Simulation summary

Formula  Symmetry  System  Theory  Remark  Result
P + Sb system (two neutral atoms in free space)  -  most stable electronic state found within the spin-unrestricted approach  scalar-relativistic r2SCAN  -  total spin squared ⟨S²⟩ at an interatomic distance of 0.7 Å 0.00; total spin squared ⟨S²⟩ at an interatomic distance of 0.8 Å 0.00; total spin squared ⟨S²⟩ at an interatomic distance of 0.9 Å 0.00; total spin squared ⟨S²⟩ at an interatomic distance of 1 Å 0.00; total spin squared ⟨S²⟩ at an interatomic distance of 1.1 Å 0.00; total spin squared ⟨S²⟩ at an interatomic distance of 1.2 Å 0.00
AlMe3 adsorbed on amorphous Al2O3 with 7.2 OH per nm²  -  non-dissociative adsorption, θ = 0.90 nm⁻²  r2SCAN+rVV10  one small patch, and a learned potential made the glass; the surface is metastable, as it has a lower form; at best metastable, as a reacted form is lower in r2SCAN+rVV10; a bond of the surface opens  adsorbate net charge from Bader analysis 0.03 e; E_vac(after adsorption) − E_vac(before adsorption) 0.68 eV
amorphous In-Ga-Zn oxide (In:Ga:Zn = 2:1:3)  -  O atom (bonded to 2 Ga and 2 Zn; to 1 Ga and 2 Zn without the defect; 2.65 Å from the defect) at interstitial H (charge -1; as H on metal; nearest metals Ga at 1.6 Å, Ga at 2.0 Å, Zn at 2.6 Å, Zn at 3.1 Å and In at 3.3 Å)  DFT (r2SCAN)  such values missed their lab check; a learned potential made the glass; usually not the lowest form at this charge  ¹⁷O quadrupole coupling C_Q (eQV_zz/h) 3.42 MHz; EFG tensor asymmetry 0.63
gas-phase dissociative electron attachment e⁻ + W(O)Me → WMe⁻ + O  -  -  B2GP-PLYP-D3(BJ)//ωB97X-D3(BJ)  not checked against measurements  thermodynamic threshold (T = 0 K) 6.74 eV
a Si dangling bond (backed by two Ge and one O) with Al in place of the Si near the interface of HfO2/SiO2 on Si0.75Ge0.25(001) strained to Si  -  0.4 Å into the Si0.75Ge0.25 from interface 4, the lower (001) face of Si0.75Ge0.25 against SiO2  HISS  one site in one model; shallow levels aren't counted  thermodynamically stable charge state for all Fermi levels in the Si0.75Ge0.25 gap 0.00 e
amorphous phase of In-Ga-Zn-O with 1:1:2 cation stoichiometry  -  O atom (bonded to 1 In and 3 Zn; 3.90 Å from the defect) at an O vacancy holding two H (charge +2; as one H on metal and a hydroxyl; the missing O was bonded to 1 In, 1 Ga and 2 Zn; nearest metals In at 2.0 Å, Zn at 2.2 Å, Zn at 2.4 Å, Ga at 2.6 Å and Zn at 3.5 Å)  DFT (r2SCAN)  such values missed their lab check; a learned potential made the glass; includes a lasting rearrangement of the glass  ¹⁷O quadrupole coupling C_Q (eQV_zz/h) -0.88 MHz; EFG tensor asymmetry 0.61
pristine (101) face of TiO2 in the anatase structure  -  ordered monolayer of the phosphonic acid C10H6F17O3P (R-PO(OH)2 → RPO3H* + H*, R = 1H,1H,2H,2H-perfluorodecyl, H* on a surface anion), molecular coverage 2.58 nm⁻², 1 per periodic cell  BEEF-vdW on rev-vdW-DF2 geometries  not checked against measurements  ΔE_rxn per molecule (vs uncoated surface + gas, negative if favourable) -2.50 eV
the reaction Ir(C2H4)2(Cp)* → Ir(C2H4)(Cp)* + C2H4* on Ir(211)  -  -  optB88-vdW//rev-vdW-DF2  this method puts whole depositions too far uphill  ΔE_r (each adsorbed species calculated separately) -1.82 eV
reaction Hf(N(CH3)2)(NH3)* → Hf(N(CH3)2)(NH2)* + H* on Hf/N-terminated HfN(100)  -  -  harmonic transition-state theory on RPBE//rev-vdW-DF2  the program warned about an electronic state; the barrier may be too low, as DFT didn't follow the whole path  200 °C forward rate constant, log10(k/s⁻¹) 10.9; 300 °C forward rate constant, log10(k/s⁻¹) 11.1; 400 °C forward rate constant, log10(k/s⁻¹) 11.3; log10 of the reverse rate constant in s⁻¹ at 300 °C, per site at unit coverages -2.8
TaCl5 on clean W(110)  -  non-dissociative adsorption, θ = 0.88 nm⁻²  r2SCAN+rVV10  partly dissociated, with a bond stretched by over 18%; at best metastable, as a reacted form is lower in r2SCAN+rVV10  shortest Ta-W bond length between adsorbate and surface 2.58 Å; shortest Cl-W bond length between adsorbate and surface 2.52 Å; largest Ta-Cl bond length change, adsorbed minus free molecule 0.546 Å
interstitial Mg atom in densified a-SiO2  -  charge state q = +1, electron chemical potential at midgap, average over the cells' most stable sites  PBEsol on r2SCAN geometries  not checked against measurements; the glass is a bond-switching model; charge or spin leaves the guest in some cells  insertion energy relative to bulk Mg 0.67 eV; incorporation energy relative to an isolated Mg atom -1.04 eV
nitrogen-on-oxygen substitutional defect in amorphous indium-gallium-zinc oxide (In:Ga:Zn molar ratio of 2:1:2)  -  -  HISS  a learned potential made the glass; not checked against measurements, and a related check on crystals missed  spread (1σ) of the +1/-1 defect transition level over sites 0.30 eV; standard deviation σ of the site-resolved (+1/-1) charge-state transition levels referenced to the valence-band maximum 0.32 eV
gaseous Si(NsBu2)  -  name: (di-sec-butylamido)silicon  binary-encounter-Bethe (BEB) theory on Hartree-Fock orbitals with an ωB97M-V threshold  not checked against measurements  maximum total electron-impact ionization cross section 26.7 Å²; electron energy at the ionization cross section maximum 71 eV
unsupported (201) nanosheet comprising 8 cationic layers of antipolar Pbca-HfO2  -  indexing cell: 10.0 × 5.2 × 5.0 Å, adsorbates: none  r2SCAN+rVV10  not checked against measurements  surface excess stress parallel to the cell edge of length 5.21 Å (positive values indicate tension) -1.14 N/m; surface stress ⊥ 5.21 Å cell edge (+ tensile, − compressive) 7.72 N/m; absolute value of the shear surface stress τ_xy with x parallel to the 5.21 Å lattice vector 0.00 N/m
Ge–O bond breaking by HBr(aq) in the oxide of SiGe modeled as a Ge(OH)3-OSiH3 cluster  -  associative reaction path, 1 M etchant as a preformed complex, 3 added explicit waters  r2SCAN-D4/SMD//B3LYP-D4  this method missed its lab check; in ωB97M-V/SMD it lies below a neighboring minimum, so is no barrier from that side  first transition-state Gibbs energy referenced to infinitely separated reactants (germanium–bromine bond formation and 2 hydrogen transfers, 25 °C) 32.8 kJ mol⁻¹
bare Mo(110) slab  -  H2 adsorbed on a full inhibitor layer of hexanethiol (bound by HexSH → C6H13* + S* + ½ H2; 2.6 per nm²), A = 1.54 nm² per cell  r2SCAN+rVV10  -  nearest-neighbor distance from the molecule's H to surface S 3.08 Å; sum of the Bader net atomic charges over the adsorbed molecule -0.01 e
Ca3Zr2O7 (Ruddlesden-Popper)  -  (001) film at +2% biaxial strain, space group Cmc21, the ideal Ruddlesden-Popper cell's axes a ≤ b, single domain at 0 K and fixed strain  DFT-LDA  not checked against measurements  static relative permittivity ε_r (lowest principal value) 20.8; intermediate principal static dielectric constant 31.5; static dielectric constant ε_s (largest principal component) 32.5
substitutional N on the O site in amorphous In-Zn-O (In:Zn = 1:5)  -  O site, d(O–Zn) = 1.90, 1.91, 1.92 Å and d(O–In) = 2.30 Å in the defect-free cell  hybrid DFT (HSE06)  a learned potential made the glass; not checked against measurements, and a related check on crystals missed; one site in one model; may include the glass's own relaxation  (+/-) transition level above the valence band 1.17 eV
HfZrO4  No. 7  Ga_Hf defect, overall spin moment 0 μB when the defect charge is -1, 1 μB when it is -2  DD-r2SCAN  one charge is never the lowest (negative U); the host also self-traps holes; such values missed their lab check  vertical photoluminescence energy for hole capture at charge -2 4.39 eV
bixbyite In2O3  -  Ir_In defect, Wyckoff 8a site, 6-fold coordinated by O, mean neighbour distance 2.18 Å  DFT (r2SCAN)  -  r_min(Ir–O), charge state q = 0 2.08 Å; iridium displacement from the lattice site in the 0 charge state 0.00 Å
adsorbed SiBr3N(CH3)2 on the silicon-terminated (210) surface of TiSi (indexed with b < c < a)  -  -  detailed balance with unit sticking on r2SCAN+rVV10//rev-vdW-DF2  the same calculation in rev-vdW-DF2 missed its lab check on binding energies  common logarithm of the desorption rate coefficient k_des in s⁻¹ at 200 °C 7.4; common logarithm of the desorption rate coefficient k_des in s⁻¹ at 300 °C 9.2; common logarithm of the desorption rate coefficient k_des in s⁻¹ at 400 °C 10.4
the reaction 3 RhCl(PF3)2(g) + 11/6 Si3H8(g) → Rh3Si4(s) + 6 PF3(g) + 3/2 SiCl2(g) + 22/3 H2(g)  -  -  optB88-vdW//rev-vdW-DF2  this method missed its lab check, putting depositions too far uphill  electronic contribution to the reaction energy -5.95 eV; ΔG_rxn (200 °C, each gas at 1 bar) -12.26 eV; ΔG_rxn (300 °C, each gas at 1 bar) -13.42 eV; ΔG_rxn (400 °C, each gas at 1 bar) -14.57 eV
vacant oxygen site near the boundary between amorphous Al2O3 and the (-201) face of β-phase Ga2O3  -  0.7 Å into the amorphous Al2O3 from interface 2, total charge 0, reaction: the O vacancy + H2 → 2 H on its cations  r2SCAN+rVV10 + transition-state theory with a kT/h prefactor  one path at one site in one model; not checked against measurements  decadic logarithm of the ZPVE-corrected rate constant of the reverse reaction in s⁻¹ at 125 °C -8.1; decadic logarithm of the ZPVE-corrected rate constant of the reverse reaction in s⁻¹ at 400 °C 0.7
gas-phase dissociative electron attachment e⁻ + Si(NMe2)2(OH) → Si(NMe2)(OH) + NMe2⁻  -  -  r2SCAN-D4//ωB97X-D3(BJ)  not checked against measurements  thermodynamic threshold (T = 0 K) 1.50 eV
F substituting for one Mo atom at a depth of 0.6 Å in Si-terminated Mo3Si(110)  -  F does not stay on-site when relaxed  rev-vdW-DF2  metastable, as the impurity lies lower away from the site  height of F relative to the top atomic plane of the clean surface -0.02 Å; deviation of the fluorine atom from the regular lattice position 1.70 Å; nearest F–Mo separation 2.16 Å; net Bader charge of F -0.71 e; max. host atom displacement 0.13 Å
chlorine transfer from SiH2Cl2* to the Sc/Si-terminated ScSi(010) surface (c < a < b axis convention) to give SiH2Cl* and Cl*  -  -  RPBE//rev-vdW-DF2  it probably has a faster way to split; no saddle was found on the path  proposed-path barrier height above the adsorbed initial state 0.00 eV; apparent barrier along the proposed path, referenced to the gas-phase reactant -1.56 eV
the second intermediate in the aqueous cleavage of the Si-N bond of Si(NH2)3-NHSi(CH3)3 (a cluster model of SiCN) by H3PO4  -  3 further explicit waters, etchant at 1 mol/L, associative path; at this point: adduct  B3LYP-D4/C-PCM  -  interatomic distance r(Si-N) for the bond to the departing group 1.869 Å; Si-O bond length (entering group) 1.746 Å; ∠(new ligand–central atom–leaving group) 92 deg
InGaZnO4 (amorphous, quench rate = 270 K/ps)  -  O atom (of a hydroxyl; neighbours Ga at 1.93 Å (which has 4 O), Ga at 2.05 Å (5 O), In at 2.57 Å (5 O); H at 0.982 Å; 0.98 Å from the defect) at interstitial H (charge +1; as a hydroxyl; nearest metals Ga at 2.3 Å, Ga at 2.5 Å, In at 3.2 Å, Ga at 3.4 Å and In at 3.5 Å)  r2SCAN with a full core hole  such values missed their lab check; a learned potential made the glass; includes a lasting rearrangement of the glass  change in oxygen K-edge X-ray absorption onset energy from that of the same atom without the defect 1.69 eV; ΔE_centroid (O K-edge XAS, relative to the same atom without the defect) 0.78 eV
BuOH adsorbed on bare monoclinic WO3(001)  -  coverage 0.92 per nm², intact  r2SCAN+rVV10  -  shortest O-W bond length between adsorbate and surface 2.25 Å; shortest hydrogen bond (O-H···O), adsorbate H to acceptor 1.90 Å; largest C-O bond length change, adsorbed minus free molecule 0.028 Å; largest O-H bond length change, adsorbed minus free molecule 0.014 Å; largest C-H bond length change, adsorbed minus free molecule -0.010 Å
amorphous ternary oxide containing indium and zinc in a mole ratio of 1 to 3  -  H atom (neighbours Zn at 1.72 Å (which has 4 O), Zn at 2.02 Å (4 O), Zn at 2.02 Å (4 O); nearest O at 2.13 and 2.39 Å) with the most spin in its sphere at interstitial H (charge 0; as H on metal; nearest metals Zn at 1.7 Å, Zn at 2.0 Å, Zn at 2.0 Å, Zn at 2.7 Å and Zn at 3.1 Å)  HSE06 on r2SCAN geometries  a learned potential made the glass; the structure isn't a minimum in HSE06; this form is never the stable one in HSE06  s-orbital spin population in the atom's PAW sphere 0.218 electrons
amorphous phase of In-Ga-Zn-O with 1:3:2 cation stoichiometry  -  O atom (bonded to 1 In and 2 Ga at 1.82 to 2.09 Å), defect-free, melt-quenched sample 2  DFT (r2SCAN)  such values missed their lab check; a learned potential made the glass  ¹⁷O quadrupole coupling C_Q (eQV_zz/h) 4.47 MHz; EFG tensor asymmetry 0.07
Si(100)-(2×1), with one H on each dimer atom  -  etch step (*O)2(*SiH)SiF + HF(g) + H2O(g) → (*O)(*SiH)SiF2 + *OH + H2O(g) (HF breaking the Si-O back bond, with H2O as the proton's relay; O inserted in two of its back bonds), 1.18 nm² cell  RPBE//r2SCAN+rVV10  not checked against measurements  pre-reaction coadsorption energy of the two molecules (negative values indicate binding) -0.18 eV; E_rxn (non-interacting products minus non-interacting reactants) -0.25 eV; energy of reaction from infinitely separated reactants to surface-bound products prior to desorption -0.15 eV; desorption energy of the gas-phase product -0.10 eV